| Formula | Case | Functional | Remark | log10 of the ZPE-corrected forward rate constant in s⁻¹ at 125 °C | log10 of the ZPE-corrected forward rate constant in s⁻¹ at 400 °C | log10 kr (s⁻¹, ZPE-corrected, T = 125 °C) | log10 kr (s⁻¹, ZPE-corrected, T = 400 °C) |
|---|---|---|---|---|---|---|---|
| vacant O site near the junction of SiO2 with the (110) surface of Si | 5.0 Å into the amorphous SiO2 from interface 1, total charge 0, reaction: Si-Si + H2 → Si-H + H-Si | r2SCAN+rVV10 + transition-state theory with a kT/h prefactor | one path at one site in one model; not checked against measurements | -13.3 | -2.4 | -17.9 | -5.1 |